Simulation summary

In on Al's site near the interface of Al2O3 on As-terminated In0.5Ga0.5As(001), 0.2 Å into the amorphous Al2O3 from interface 1, the upper As-terminated (001) face of In0.5Ga0.5As against Al2O3, at a site bonded to 1 As + 4 O, Fermi level at the VBM of In0.5Ga0.5As, against tetragonal In and fcc Al by HSE06 (remark: one site in one model; includes a wider rearrangement of the stack; not converged with the cell's size; a hybrid's energy for a metal is a doubtful reference; not checked against measurements) → defect formation energy in charge state 0 2.77 eV, defect formation energy in charge state -1 3.20 eV, defect formation energy in charge state -2 3.80 eV
interstitial Au in amorphous ZrB2, largest-void insertion with ionic relaxation, mean of the per-site values by PBEsol on r²SCAN geometries (remark: the same calculation in r2SCAN missed its lab check; a learned potential made the glass; some hops end in hardly any well; single hops understate the barrier to diffusion) → energy barrier of the most facile single hop 2.30 eV, insertion energy at the transition state of the easiest hop, with respect to bulk Au 3.01 eV
amorphous oxide of In and Ga in the atomic ratio 2:1, H atom (neighbours Ga at 1.72 Å (which has 4 O), In at 1.90 Å (4 O); nearest O at 2.52 and 2.53 Å) at interstitial H (charge -1; as H on metal; nearest metals Ga at 1.7 Å, In at 1.9 Å, In at 2.9 Å, In at 3.2 Å and Ga at 3.6 Å) by LAK on r²SCAN geometries (remark: such values missed their lab check, which had only other elements; a learned potential made the glass; usually not the lowest form at this charge) → electric quadrupole coupling constant C_Q of the ²H nucleus 0.066 MHz, η (EFG) 0.28
BN (boron nitride) (F-43m), Si replacing B next to Si replacing B, charge 0, atom: N with 2 B at 1.48 Å and 2 Si at 1.74 Å, 1.7 Å from the defect by PBEsol ΔSCF on r²SCAN geometries (remark: such values missed their lab check) → N 1s XPS chemical shift relative to the defect-free host -0.87 eV
α-cristobalite SiO2(101) with 4.9 single silanols per nm², Si atom (in C3H9ClSbSiTe; bonded to 3 C and Te) of the adsorbed product of the step O-SbCl2* + Te(SiMe3)2 → O-SbCl(Te(SiMe3))* + SiMe3Cl (earlier: SbCl3 binds at O-H and loses Cl as HCl), coverage 0.61 per nm² by HSE06 ΔSCF on r²SCAN+rVV10 geometries (remark: its lab check passed, but had no case like this; the product may have lower forms; less sure, as electrons probably drifted into a level that the hole pulls down) → binding energy Eb of the silicon 2p3/2 level with respect to the vacuum level of the surface without adsorbates (calibrated to one measured line) 105.82 eV, Si 2p3/2 CLS relative to the substrate component -2.87 eV
4H-silicon carbide (P63mc), Li replacing C, 4H crystal with 1E20 cm-3 defects of charge +1, Li shifted off the k-type C site as in a vacancy-interstitial complex, carrier-phonon scattering omitted, orientation-averaged by PBEsol (partly with r²SCAN force constants) + T-matrix and Boltzmann transport (remark: the same calculation in r2SCAN missed its lab check on dopants that give free carriers; the defect's scattering is probably a little low; from a small supercell, whose images affect the defect strongly; sensitive to a small gap between the defect's levels) → drop in κ_lat at room temperature 70 %, thermal resistivity increment ΔW (300 K) 5.6 m K/kW
amorphous oxide of Ga and Zn in the atomic ratio 1:2, O atom (of a hydroxyl; neighbours Ga at 1.96 Å (which has 6 O), Zn at 2.07 Å (4 O); H at 0.970 Å; 0.97 Å from the defect) at interstitial H (charge -1; as a hydroxyl; nearest metals Ga at 2.4 Å, Ga at 2.6 Å, Zn at 2.6 Å, Zn at 2.8 Å and Zn at 3.0 Å) by r2SCAN (remark: such values missed their lab check; a learned potential made the glass; metals trap two of the electrons, and in HSE06 such forms are almost never as stable as charge +1) → oxygen-17 quadrupolar coupling C_Q -6.18 MHz, η (EFG) 0.33
the aqueous cleavage of the Ge-Ge bond of GeH2(GeH3)-GeH3 (a cluster model of germanium) by F⁻, 4 further explicit waters, etchant at 1 mol/L, direct path with no adduct by PBE0-D3(BJ)/SMD//B3LYP-D4 (remark: this method missed its lab check) → relative Gibbs energy of the pre-reactive complex (25 °C, separated reactants as zero) 20.5 kJ mol⁻¹, ΔG_rel of the first intermediate vs. separated reactants, bond broken and new group bonded to the center, 25 °C 136.8 kJ mol⁻¹, second-intermediate free energy referenced to the free reactants (bond broken, entering group bonded to the centre, 25 °C) 143.7 kJ mol⁻¹, TS3 free energy referenced to the free reactants (H transfer, 25 °C) 159.4 kJ mol⁻¹, ΔG(separated reactants → product complex) at 25 °C 73.9 kJ mol⁻¹
hydroxylated monoclinic-phase ZrO2(-111) at 4.5 bridging OH per nm², reaction O-H* + ZnEt2 → O-ZnEt* + C2H6 (first ligand exchange), lateral cell size 1.33 nm² by r²SCAN+rVV10 → pre-reaction HOMO level of the slab relative to E_vac -6.53 eV, slab LUMO energy relative to vacuum before the reaction step -2.10 eV, post-reaction HOMO level of the slab relative to E_vac (any gaseous by-product removed) -6.11 eV, vacuum-aligned lowest empty level of the slab after reaction and purge of any gaseous product -2.01 eV
OH-terminated amorphous InGaZnO4 (6.9 OH nm⁻²), band of the bend of OH bonded to Ga (one mode per cell) at the reacting site before the step O-H* + O-SiMe2(NMe2)* → (O)2SiMe2* + HNMe2 (earlier: SiMe2(NMe2)2 binds at O-H and loses NMe2 as HNMe2), A_cell = 1.2 nm² by PBEsol (remark: such values missed their lab check in r2SCAN+rVV10; one small patch, and a learned potential made the glass) → vibrational frequency in the harmonic approximation 833 1/cm
MoO2Cl adsorbed on Si-terminated Mo3Si(110) precovered with 8.9 O per nm², 1.35 nm² cell by rev-vdW-DF2 (remark: this method missed its lab check on clean surfaces; the surface itself rearranges; the layer rearranges into a higher form than its reference, and a lower one may exist; the layer has a lower arrangement that the search missed) → energy of adsorption (negative = exothermic) -4.23 eV, weakening of adsorption relative to the clean surface (positive if weaker) 0.08 eV
the aqueous equilibrium [Zr(OH)2(H2O)6]²⁺ + C6H6O3 ⇌ [Zr(C6H5O3)(OH)(H2O)4]²⁺ + 3 H2O, ligand, in any protonation state: maltolate by ωB97M-V/SMD//B3LYP-D4 with 12 explicit outer waters (remark: not checked against measurements, and ωB97M-V/SMD's mean absolute error on binding constants is 2.5 log units) → log10(Keq) at T = 25 °C 6.7, standard reaction Gibbs energy at 25 °C -38.3 kJ mol⁻¹
dissociation of Si2Cl6* into SiCl2SiCl3* and Cl* on the Si-terminated C54 TiSi2(111) surface precovered with 13.2 F atoms/nm², lateral cell area: 1.36 nm² by harmonic transition-state theory on r²SCAN+rVV10//rev-vdW-DF2 (remark: the same calculation in rev-vdW-DF2 missed its lab check on clean surfaces' barriers; the surface itself rearranges; the layer rearranges into a lower form than its reference; the layer has a lower arrangement that the search missed; counts from the reactant's rearranged layer; the top may be too high, as its layer is in a higher form than the reactant's; the search may have missed a lower arrangement of the layer; may include a further rebuilding of the surface; the layer is metastable; the barrier may be too low, as DFT didn't follow the whole path; may be too fast, as any rise to the separated fragments isn't counted) → log10 of the forward rate constant in s⁻¹ at 200 °C -0.4, log10 of the forward rate constant in s⁻¹ at 300 °C 2.0, log10 of the forward rate constant in s⁻¹ at 400 °C 3.7
bare Re(0001), ordered monolayer of the phosphonic acid C10H6F17O3P (R-PO(OH)2 → RPO3H* + ½ H2, R = 1H,1H,2H,2H-perfluorodecyl), 3.81 molecules per nm², 1 per cell by rev-vdW-DF2 (remark: this kind of calculation missed its lab check) → ML thickness (top atom of uncoated substrate to top atom of film, leaving out H) 15.4 Å
monoclinic HfO2(001) on amorphous SiO2, O vacancy (charge +2; 6.2 Å into the amorphous SiO2 from the interface; nearest its centre are Si at 2.1 Å, O at 2.3 Å and O at 2.5 Å) in a stack by PBEsol on HSE06 geometries (remark: atoms' shifts narrowly missed their lab check; one small model of the interface; includes a wider rearrangement of the stack; atoms move off their sites) → Si 2p ΔBE due to the defect (initial state, single atom, r = 2.1 Å from the defect centre) 2.47 eV, O 1s ΔBE due to the defect (initial state, single atom, r = 2.3 Å from the defect centre) 2.27 eV, O 1s ΔBE due to the defect (initial state, single atom, r = 2.5 Å from the defect centre) 0.79 eV, O 1s ΔBE due to the defect (initial state, single atom, r = 2.7 Å from the defect centre) 2.15 eV, Si 2p ΔBE due to the defect (initial state, single atom, r = 2.7 Å from the defect centre) 0.82 eV, initial-state O 1s core-level shift (CLS) in binding energy due to the defect for a single atom at 2.8 Å from its centre (3rd highest in value of 3 inequivalent sites there) 0.36 eV
amorphous oxide of In and Zn in the atomic ratio 5:1, O atom (bonded to 3 In and 1 Zn at 2.06 to 2.27 Å), pristine structure from quench run 6 by LAK on r²SCAN geometries (remark: such values missed their lab check; a learned potential made the glass) → oxygen-17 quadrupolar coupling C_Q -0.83 MHz